When CsRbPtC₂ [No. 156] is calculated with MACE-MPA-0 (machine-learned potential), the Hill-averaged shear modulus GH is 13.87 GPa, the Hill-averaged Young's modulus is 36.95 GPa, the single-crystal elastic constant C11 is 34.70 GPa, the single-crystal elastic constant C12 is 20.84 GPa, the single-crystal elastic constant C13 is 5.85 GPa and the single-crystal elastic constant C33 is 289.5 GPa.